Calculated properties

compound & symmetry & system & method & remark & calculated band gap [eV] \\
\hline
Sn2BiNbO6 & Pmm2 & - & HSE06@PBE & - & 2.55 \\
Cd2SeTe & P3m1 & - & HSEsol & - & 0.97 \\
ordered Sc$_{0.75}$Al$_{0.25}$N & R$\bar{3}$m & ε_[11$\bar{2}$0] = -0.5%, uniaxial & DFT-LDA & doubtful: the gap is so narrow that the bands may be crossed or inverted & 0.05 \\
V$_{2}$TiWO$_{8}$ & C2/m & ε_[100] = +3%, uniaxial & DFT (PBE) & - & 0.00 \\